Q: What does ωB97M-V/SMD//B3LYP-D4 give for the first transition state for NH3-assisted hydrolysis of the Si–N bond in the silicon nitride cluster model Si(NHSiH3)(NH2)2-NHSiH3 in aqueous solution (3 further explicit waters, etchant at 1 mol/L, associative path; at this point: Si-O forms and H transfer)?
A: The Si-N Wiberg bond order (bond to the leaving group) is 0.75, the intrinsic atomic orbital charge on the central Si is 1.69 e, the intrinsic atomic orbital charge on the leaving N is -1.17 e and the Si-O Wiberg bond order (forming bond) is 0.29.

Task: estimate the PBE0-D3(BJ)//ωB97X-D3(BJ) result for the gas-phase dissociative ionization e⁻ + ScCp2H → ScCp2⁺ + H + 2 e⁻ (remark: not checked against measurements).
Answer: thermochemical threshold energy at 0 K 7.88 eV

Task: estimate the r2SCAN ΔSCF on HSE06 geometries result for an N atom (bonded to 1 B at 1.50 Å and 2 Si at 1.75 to 1.78 Å; bonded to the added B; 5.2 Å into the amorphous Si3N4 from the interface) at a Si dangling bond (backed by three N) with B in place of the Si (charge 0; 6.6 Å into the amorphous Si3N4 from the interface) in a stack of SiO2 on Si3N4 (remark: atoms' shifts narrowly missed their lab check; one small model of the interface).
Answer: core-level N 1s binding-energy shift (relative to the same atom without the defect) 0.03 eV

Q: What does r2SCAN meta-GGA give for an O atom (bonded to 2 Ga and 2 Zn; to 1 Ga and 2 Zn without the defect; 3.28 Å from the defect) at interstitial H (charge +1; as a hydroxyl; nearest metals Ga at 2.4 Å, Ga at 2.4 Å, Ga at 2.6 Å, Zn at 2.7 Å and Zn at 3.1 Å) in a-Ga-Zn-O (cation ratio Ga:Zn = 5:1) (remark: such values missed their lab check; a learned potential made the glass)?
A: The quadrupole coupling C_Q of ¹⁷O is 2.33 MHz and the field-gradient asymmetry η is 0.68.